Calculations on the etch step (*O)3SiCl + HF(g) + H2O(g) → (*O)2SiClF + *OH + H2O(g) (HF breaking the Si-O back bond, with H2O as the proton's relay) on hydroxylated α-cristobalite SiO$_2$(101) (4.9 OH/nm², single silanols) (1.63 nm² cell) with HSE06-D3(BJ)//r2SCAN+rVV10 (remark: not checked against measurements; a better way to the gas may need less) yield an E$_{des}$ of the gaseous product of 0.46 eV.